First-principles data

Formula & Symmetry & System & experiment & Theory & Remark & Result \\
\hline
AlB6As7 & R3 & - & - & r2SCANh & - & calculated band gap 1.89 eV \\
tetragonal CoIn$_2$Ni$_9$ & P4/mmm & - & - & PBEsol & - & ρ$_{calc}$ 9.585 g/cc; average distance from each atom to its closest neighbor 2.492 Å; unit cell dimension a 3.618 Å; lattice parameter c 10.81 Å; average distance from the In site to its 12 nearest neighbors 2.599 Å \\
monoclinic Cs$_2$H$_4$InK & Cm & - & - & HSE06 & - & volume 27.1 A^3/atom \\
triclinic Mn$_2$Ni$_3$Pt$_3$ & P1 & - & - & MS-PBEl & doubtful & magnetic moment 0.00 Bohr magnetons per atom \\
hexagonal CGaRe$_2$ & P6$_3$/mmc & 10 GPa & - & TASK & - & calculated band gap 0.00 eV \\
trigonal Hg$_3$Se$_2$Te & P31m & in the unit cell of Cd$_3$Se$_2$Te & - & r2SCAN & - & average distance from each atom to its closest neighbor 2.689 Å; average distance from the Hg site to its 4 nearest neighbors 2.721 Å \\
monoclinic Cu$_2$HgS$_2$Se$_2$Sn & C2 & - & - & HSE06 & - & calculated band gap 0.47 eV \\
orthorhombic Ta$_3$Ti$_2$W$_3$ & Immm & 8 GPa & - & HSE06 & - & volume 16.3 A^3/atom \\
trigonal Co$_2$Pb$_3$ & P$\bar{3}$m1 & - & - & PBEsol+SOC & - & electronic DOS in a window of about ±0.2 eV centered on the Fermi energy 0.889 states/eV per atom; maximum spin magnetic moment on a single atom 0.704 μB; maximum absolute m$_{orb}$ over all atomic sites 0.098 μB \\
trigonal GeS$_7$Sb$_4$ & P$\bar{3}$m1 & (0001) in-plane biaxial strain of +1.5%, no out-of-plane cell relaxation & - & rev-vdW-DF2 & - & E$_{strain}$ 3.863 meV per atom; average in-plane stress (tensile positive) 1.807 GPa \\
pyrochlore O$_7$V$_2$Y$_2$ & - & 1.5 GPa & - & HSE06 & - & magnetic moment 0.18 Bohr magnetons per atom \\
tetragonal Ca$_3$HfO$_7$Ti & I4mm & 16 GPa & - & LAK & - & hole effective mass m$_h$* harmonically averaged over directions 1.329 mₑ \\
triclinic C$_{10}$H$_8$Cl$_2$CuI$_2$N$_2$ & P$\bar{1}$ & - & - & PBEsol & - & magnetic moment 0.04 Bohr magnetons per atom \\
Ti5Cu6Al & Immm & - & - & r2SCAN & - & electronic DOS in a window of about ±0.4 eV centered on the Fermi energy 0.667 states/eV per atom; DOS spin polarization near E$_F$ 17.41 %; G$_{VRH}$ 52.05 GPa; VRH-averaged elastic modulus E 138.9 GPa; maximum spin magnetic moment on a single atom 0.965 μB; ν$_H$ 0.335 \\
rhombohedral NbSb$_2$Sr & R$\bar{3}$m & - & - & r2SCAN & - & heat of formation -0.54 eV per atom \\
tetragonal titanium phosphide & I4$_1$md & - & - & WC & - & magnetic moment 0.21 Bohr magnetons per atom \\
FeP4 & C2221 & - & FeP4 (monoclinic, P21/c): band gap = 0.32 eV (300 K, thermal gap, twice the resistivity activation energy, resistivity vs temperature) & TASK & - & calculated smallest direct gap 1.438 eV \\
rhombohedral CaLa$_2$O$_6$Rh & R$\bar{3}$ & - & - & MACE-MPA-0 (machine-learned potential) & - & lowest optical-branch frequency at the BZ center (negative for an imaginary mode) 87.24 cm⁻¹ \\
monoclinic As$_4$Nb$_3$Te$_4$V & C2 & 8 GPa & - & PBEsol & - & volume 18.7 A^3/atom \\
tetragonal As$_4$BeMgSi$_2$ & I$\bar{4}$ & - & - & mBEEF & - & volume 21.0 A^3/atom \\
hexagonal AlMo$_4$N$_2$Ru & P$\bar{6}$m2 & -0.5% [11$\bar{2}$0] uniaxial strain & - & PBEsol & - & volume 12.4 A^3/atom \\
orthorhombic manganese diboride & Pmmn & - & MnB2 (AlB2 type, P6/mmm): saturation moment per atom = 0.0833 μB (bulk magnetic measurements) & r2SCAN & - & magnetic moment 0.28 Bohr magnetons per atom \\
orthorhombic Br$_3$Cs$_2$Tl & Immm & - & - & HSE06 & - & heat of formation -1.63 eV per atom \\
C10H6As4O4 & Fmmm & - & - & rVV10 & - & lowest optical-branch frequency at the BZ center (negative for an imaginary mode) -25.29 cm⁻¹ \\
tetragonal Au$_2$La$_3$ & I4/mmm & - & - & MS1 & - & volume 28.1 A^3/atom \\
tetragonal As$_2$Ca$_2$Cl$_2$OTi$_2$ & I4/mmm & +1.5% isotropic strain within the (001) plane & - & HSE06 & - & maximum spin magnetic moment on a single atom 0.888 μB \\
AlGaSe2 & Cm & - & - & HSE06+D3 & - & calculated smallest direct gap 2.399 eV; hole effective mass m$_h$* harmonically averaged over directions 0.457 mₑ \\
SrLa3Mg4 & Cmmm & - & - & PBEsol & - & volume 31.0 A^3/atom \\
hexagonal Al$_3$CoSi$_2$Y$_3$ & P$\bar{6}$2m & [0001]–[1$\bar{1}$00] shear strain: +3% & - & r2SCAN & - & electronic DOS in a window of about ±0.2 eV centered on the Fermi energy 0.266 states/eV per atom; E$_{strain}$ 5.580 meV per atom; shear stress τ 3.175 GPa \\
trigonal C$_3$MoTaTi & P3m1 & -2% [0001] uniaxial strain & - & PBEsol & - & electronic DOS in a window of about ±0.2 eV centered on the Fermi energy 0.391 states/eV per atom; E$_{strain}$ 5.654 meV per atom; σ$_{uniaxial}$ (tensile > 0) -8.654 GPa \\
orthorhombic As$_2$BiLi$_{12}$P & Imm2 & - & - & HSE06 & - & calculated smallest direct gap 1.815 eV \\
C2H7N3S2 & P-1 & at 2 GPa & - & r2SCAN+D3(BJ) & - & unit cell dimension a 4.513 Å; unit-cell edge length b 6.891 Å; lattice parameter c 8.275 Å; ρ$_{calc}$ 1.826 g/cc; average distance from each atom to its closest neighbor 1.190 Å; shortest N–neighbor distance in the first coordination shell 1.027 Å \\